An Y_{i} center in diamond cubic Si (space group No. 227) (charge 0, spin 3/2, about Td symmetry, nucleus: Si with 4 Si at 2.30 to 2.50 Å and 1 Y at 2.57 Å, 2.57 Å from the atom with the most spin, mean of 4 alike) was studied in DD-PBE0 on HSE06 geometries (remark: the ground state is unsure; probably depends on the cell's size; the isotropic part lacks core polarization), where its isotropic hyperfine constant a(²⁹Si) equals -24.5 MHz and its anisotropic ²⁹Si hyperfine constant b (A∥ = a + 2b) equals -0.83 MHz. CH3CN adsorbed on N/Ti-terminated TiN(100) was studied in detailed balance with unit sticking on r2SCAN+rVV10//rev-vdW-DF2 (remark: the same calculation in rev-vdW-DF2 missed its lab check on binding energies), where its log10(k_des/s⁻¹) at 200 °C equals 7.9, its log10(k_des/s⁻¹) at 300 °C equals 9.1 and its log10(k_des/s⁻¹) at 400 °C equals 9.9. Within ωB97X-D3(BJ), gaseous Ir(CO)(PMe3)⁺ (singlet, cation of: carbonyl(trimethylphosphine)iridium) is found to have a q_Hirshfeld(Ir) of 0.25 e, a charge on the carbonyl ligand from Hirshfeld population analysis of 0.09 e and a Hirshfeld charge on the trimethylphosphine ligand of 0.66 e. N1 Ta1 (space group No. 187) (WC-type structure, in tension along [0001], other stresses relaxed) was studied in DFT-r2SCAN (remark: past the first instability in r2SCAN), where its length of the most stretched Ta–N bond at 32.5% tensile strain equals 2.534 Å, its length of the most stretched Ta–N bond at 35% tensile strain equals 2.561 Å and its length of the most stretched Ta–N bond at 37.5% tensile strain equals 2.587 Å. Within harmonic transition-state theory on RPBE//rev-vdW-DF2, SiCl2F* → SiCl2* + F* on the Si-terminated TaSi2(10-12) surface (remark: the saddle has no imaginary mode on a rigid slab; a lower minimum than the products' lies just after the saddle) is found to have a log₁₀(k_−1/s⁻¹), reverse step, per site with θ = 1 for each reacting adsorbate, T = 300 °C of 11.5. CH3CCHCCH3(a) → CH3CCHCCH2(a) + H(a) on the Al-terminated (001) face of θ-CuAl2 was studied in harmonic transition-state theory on rev-vdW-DF2 (remark: this method missed its lab check on barriers), where its base-10 logarithm of the forward reaction rate constant in s⁻¹ at 200 °C equals 2.0, its base-10 logarithm of the forward reaction rate constant in s⁻¹ at 300 °C equals 3.9, its base-10 logarithm of the forward reaction rate constant in s⁻¹ at 400 °C equals 5.2 and its log₁₀(k_−1/s⁻¹), reverse step, per site with θ = 1 for each reacting adsorbate, T = 300 °C equals 3.9. The reaction Ru(PhEt)(Et-chd) → Ru(PhEt)* + Et-chd (Ru(PhEt)(Et-chd) = (1-ethyl-1,4-cyclohexadiene)(ethylbenzene)ruthenium) at a full inhibitor layer of butylphosphonic acid (bound by BuPO3H2 + OH* → PC4H10O3* + H2O; 3.4 per nm²) on amorphous SiO2 with 4.1×10¹⁴ OH/cm² (1.45 nm² cell) was studied in rev-vdW-DF2//r2SCAN+rVV10 (remark: not checked against measurements; a spectator ligand has slipped on or left its metal; one patch of a glass that a learned potential made; the slab has a lower form), where its ΔE_rxn (separated reactants → separated products) equals 3.69 eV. an adlayer of CN on Si/Ti-terminated Ti5Si3(0001) (1.44 nm² cell) was studied in optB88-vdW//rev-vdW-DF2 (remark: not checked against measurements; the surface itself rearranges; at best metastable in rev-vdW-DF2; its magnetic state may differ from rev-vdW-DF2's), where its average formation energy per adsorbate at a coverage of 6.9 nm⁻², relative to gas-phase CH4, NH3 and H2 equals 1.60 eV and its average formation energy per adsorbate at a coverage of 8.3 nm⁻², relative to gas-phase CH4, NH3 and H2 equals 1.74 eV. Within HSE06 ΔSCF, a Si atom (bonded to 2 O at 1.62 to 1.85 Å and 2 Si at 2.34 to 2.38 Å; 4.3 Å from the defect's centre; 0.8 Å into the Si from the interface) at a Si vacancy (charge +1; spin moment 1 μB; 0.6 Å into the Si from the interface) in a stack of SiO2 on Si(001) (model 3) (remark: atoms' shifts narrowly missed their lab check; one small model of the interface; the mean of any spin-split line; includes a wider rearrangement of the stack; atoms move off their sites; not converged with the cell's size; the frozen core made Si's shifts 12% too large in test molecules) is found to have a Si 2p core-level shift relative to the same atom in the defect-free structure of 0.79 eV. A N_{i} center in m-ZrO2 (charge -2, spin 1/2, about C1 symmetry, nucleus: Zr with 7 O at 2.10 to 2.44 Å and 1 N at 2.17 Å, 2.17 Å from the atom with the most spin) was studied in DD-PBE0 on HSE06 geometries (remark: this charge is never the stable one), where its quadrupolar coupling constant of ⁹¹Zr equals 26.4 MHz and its Voronoi atomic spin population ρ equals 0.007 electrons. Within ωB97M(2)//PBE0-D3(BJ), the gas-phase reaction Ni(EtCp)2 + HF → Ni(EtCp)F + EtCpH (remark: not checked against measurements) is found to have a molar enthalpy of reaction, Δ_rH_m, at 298 K of 93.3 kJ/mol. Within RPBE//r2SCAN+rVV10, the reaction Hf* + F* + Hhfac(g) → Hf(hfac)* + HF(g) at a top Hf atom (originally bonded to already come out onto the surface, 6.3 Å from its site, and has 6 F) on fluorinated (-111)-oriented slab of monoclinic HfO2 with 18.3 × 10¹⁴ fluorine atoms per cm² (in a rebuilt form of the surface, 1.31 nm² cell) (remark: not checked against measurements; the surface has many rebuilt forms, and lower ones may exist; the surface is metastable, as it has a lower form) is found to have an energy of reaction for ligand uptake of 1.41 eV. Within r2SCAN with HSE06 band edges, a Cu_{Al} center in MgAl2O4 spinel (remark: less sure for a partly filled d or f shell; the host's gap may be too narrow; this method missed its lab check) is found to have a (+1/0) CTL above the VBM of 1.19 eV, a (+1/0) CTL below the CBM of 5.99 eV, a (0/-1) CTL above the VBM of 3.46 eV, a (0/-1) CTL below the CBM of 3.72 eV, a (-1/-2) CTL above the VBM of 5.55 eV and a (-1/-2) CTL below the CBM of 1.63 eV. the Mo deposition reaction MoBr4(g) + 4/3 (CH3)3CNH2(g) → Mo(s) + 4/3 CH3C(CH2)CH3(g) + 2/3 N2(g) + 4 HBr(g) was studied in r2SCAN+rVV10//rev-vdW-DF2 (remark: this method missed its lab check, putting depositions too far uphill), where its electronic reaction energy ΔEr equals 3.58 eV, its free energy change of the reaction at 200 °C, 1 bar of each gas equals 0.63 eV, its free energy change of the reaction at 300 °C, 1 bar of each gas equals 0.13 eV and its free energy change of the reaction at 400 °C, 1 bar of each gas equals -0.37 eV. Within B2GP-PLYP-D3(BJ)//ωB97X-D3(BJ), the gas-phase dissociative ionization e⁻ + GeEtCl2 → GeEtCl⁺ + Cl + 2 e⁻ (remark: not checked against measurements) is found to have an Eth (thermochemical, 0 K) of 11.10 eV. The single Shockley stacking fault (4,2) on (0001) in SiC (space group P63mc) (6H polytype, Zhdanov numbers counted towards the Si face, under 2% tensile biaxial strain in the plane, repeated every 45 Å) was studied in HSE06 on r2SCAN geometries (remark: not checked against measurements; a shift away from the gap comes only from the repetition), where its calculated bandgap narrowing equals 0.220 eV, its valence band maximum relative to that of the perfect crystal equals -0.008 eV and its ΔEc relative to the perfect crystal (positive = higher in energy) equals -0.228 eV.